Computed values

ordered WS0.25Te1.75 (space group No. 1)
functional: DFT (LDA)
theoretical widest gap near the Fermi level: 0.614 eV
theoretical gap between filled and empty levels: 0.614 eV

BaCa6 (space group No. 148), (10-10) surface, 9.5 Å thick film
functional: DFT (r2SCAN)
theoretical band gap: 0.00 eV

Ba2CdZnO2S2 (space group P3m1), (11-20) surface, 8.2 Å film
functional: hybrid DFT (HSE06)
theoretical smallest direct gap: 3.386 eV

InAl2As3 (space group Pmn21), (100) surface, 4.1 Å film
functional: hybrid DFT (HSE06)
surface energy: 0.56 J/m2